formula & functional & segregation energy with respect to a bulk site [eV] & electron injection barrier shift [eV] \\
\hline
B for Ge in plane 3 (site 3, with 2 Ge and 2 Si as neighbours) at a contact of amorphous Ti0.62(Si,Ge)0.38 on Si0.5Ge0.5, sample 1 & HSE06 + SOC & -0.42 & 0.467 \\
B-doped a-Ti0.50Si0.50/Si contact (wide-cell sample 1, dopant on Si site 1 in plane 3, with 4 Si neighbors) & r2SCAN (VASP, unrelaxed) & -0.93 & 0.180 \\
arsenic dopant replacing silicon at site 1 of atomic plane 4 (coordinated by 4 Si) at the interface between silicon and amorphous Ti0.50Si0.50, sample 14 & HSE06 (VASP, unrelaxed, k points: 2) & -0.32 & -0.617 \\
S-doped a-Ti0.50Si0.50/Si contact (wide sample 4, dopant on Si site 5 in plane 1, coordination: 3 Ti + 2 Si) & HSE06 + SOC & -2.33 & -0.029 \\
Ga for Si in plane 1 (site 1, with 2 Ge and 2 Si as neighbours) at a contact of amorphous Ti0.50(Si,Ge)0.50 on Si0.5Ge0.5, sample 13 & HSE06 + SOC & -0.43 & 0.110 \\
substitutional Sb on Ge site 3, coordinated by 1 Ti, 2 Ge and 1 Si, in atomic layer 1 of the Si0.5Ge0.5/amorphous Ti0.33(Si,Ge)0.67 interface (sample 2) & HSE06 + SOC & -1.39 & -0.368 \\
antimony dopant replacing silicon at site 4 of atomic plane 2 (coordinated by 4 Si) at the interface between silicon and amorphous Mo0.33Si0.67, sample 2 & r2SCAN (our DFT code, on VASP's structure, spin orbit: False) & -0.81 & -0.238 \\
S for Si in the film (site 1, with 3 Ge and 1 Si as neighbours) at a contact of amorphous Ti0.50(Si,Ge)0.50 on Si0.5Ge0.5, wide sample 6 & r2SCAN (VASP, unrelaxed, cutoff ev: 500, datasets: semicore) & -1.69 & -0.297 \\